Simulation summary

1. CoSBr (Pmmn), sheet, 2 layers: WC+SOC (remark: doubtful: differences from other cells or methods may come from unequal k-meshes, smearings or other settings) DOS within ~0.2 eV of EF 0.313 states/eV per atom
2. TiAu2 (I4/mmm, #139), (001)-oriented surface, 16.9 Å film: DFT-PBE DOS within ~0.2 eV of EF 0.892 states/eV per atom, spin polarisation near the Fermi level 23.87 %, largest on-site spin moment 0.565 μ_B
3. TiGeSb (P4/nmm, #129), (100)-oriented surface, 5.5 Å film: DFT-PBEsol DOS within ~0.2 eV of EF 0.911 states/eV per atom
4. Li2AgPd (Fm-3m, #225), (110)-oriented surface, 6.3 Å film: DFT-PBE (remark: doubtful) DOS within ~0.2 eV of EF 0.290 states/eV per atom